DFT results

* TiNb2Mn3 in P4/mmm, +3.6% uniaxial strain along [001], other dimensions held: PBEsol+DMFT largest persistent d-electron local moment in the paramagnet 0.307 μ_B, largest instantaneous d-electron local moment 1.935 μ_B, ratio of the quasiparticle effective mass to the band mass 1.398
* SrPdS$_2$O in Cmcm, #63: PBEsol+DMFT largest persistent d-electron local moment in the paramagnet 0.157 μ_B, largest instantaneous d-electron local moment 0.959 μ_B, ratio of the quasiparticle effective mass to the band mass 1.131
* Ti$_8$CoZn$_3$ in P4/mmm, #123, +4.5% shear strain between [110] and [001]: PBEsol+DMFT largest persistent d-electron local moment in the paramagnet 0.306 μ_B, largest instantaneous d-electron local moment 1.698 μ_B, ratio of the quasiparticle effective mass to the band mass 1.236
* Pd$_2$Pt$_2$Al in I4/mmm, #139: PBEsol+DMFT largest persistent d-electron local moment in the paramagnet 0.010 μ_B, largest instantaneous d-electron local moment 0.694 μ_B, ratio of the quasiparticle effective mass to the band mass 1.006
* Co$_3$PtSe$_4$S$_4$ in C2/m, #12, on the lattice of Co3NiSe4S4: PBEsol+DMFT largest persistent d-electron local moment in the paramagnet 0.106 μ_B, largest instantaneous d-electron local moment 1.340 μ_B, ratio of the quasiparticle effective mass to the band mass 1.119
* MoPtPdCu in F-43m, #216: PBEsol+DMFT largest persistent d-electron local moment in the paramagnet 0.441 μ_B, largest instantaneous d-electron local moment 1.885 μ_B, ratio of the quasiparticle effective mass to the band mass 1.224
* Pt$_3$FeNi$_4$ in Pmm2, #25: PBEsol+DMFT largest persistent d-electron local moment in the paramagnet 2.583 μ_B, largest instantaneous d-electron local moment 2.827 μ_B
* TaTiW$_4$ in C2/m, #12: PBEsol+DMFT largest persistent d-electron local moment in the paramagnet 0.095 μ_B, largest instantaneous d-electron local moment 1.586 μ_B, ratio of the quasiparticle effective mass to the band mass 1.030